Computed values

Crystal & Symmetry & Case & Functional & Result \\
\hline
Zn2K3RbAs2H2 & Pm & -1.2% uniaxial strain along [001] & GGA-PBEsol & frequency of the lowest Γ-point optical mode (negative values denote imaginary frequencies) 47.87 cm⁻¹; one-third of the trace of the high-frequency dielectric tensor 6.000; orientationally averaged refractive index in the long-wavelength limit 2.450 \\
MgGe2HgTe4 & P2/m & on the lattice of MgSn2HgTe4 & PET-OMat-S (machine-learned potential) & frequency of the lowest Γ-point optical mode (negative values denote imaginary frequencies) -66.58 cm⁻¹ \\
SnScTe & P4/nmm & +0.5% biaxial strain in the (001) plane & r²SCAN & frequency of the lowest Γ-point optical mode (negative values denote imaginary frequencies) 40.67 cm⁻¹ \\
Si4GeSn3 & Pmm2 & at 0.5 GPa & HSE & frequency of the lowest Γ-point optical mode (negative values denote imaginary frequencies) 69.27 cm⁻¹ \\
Zn5MgNi & P4/mmm & - & MACE-MPA-0 (machine-learned potential) & frequency of the lowest Γ-point optical mode (negative values denote imaginary frequencies) 67.06 cm⁻¹ \\
Ta4Ti4Se3S & I4mm & - & rVV10 & frequency of the lowest Γ-point optical mode (negative values denote imaginary frequencies) 71.52 cm⁻¹ \\
Al2CuAgO4 & P-6m2 & -1.2% biaxial strain in the (0001) plane & GGA-PBEsol & frequency of the lowest Γ-point optical mode (negative values denote imaginary frequencies) 64.26 cm⁻¹; one-third of the trace of the high-frequency dielectric tensor 5.918; orientationally averaged refractive index in the long-wavelength limit 2.433; birefringence Δn (ne − no) -0.254 \\
ZnAu3 & P-6m2 & - & GGA-PBEsol & frequency of the lowest Γ-point optical mode (negative values denote imaginary frequencies) 41.57 cm⁻¹; phonon-induced electrical resistivity parallel to the basal plane at 300 K 7.543 μΩ-cm; c-axis resistivity due to electron-phonon scattering at 300 K 7.557 μΩ-cm; e-ph coupling constant 0.387; electron MFP at 300 K 14.28 nm \\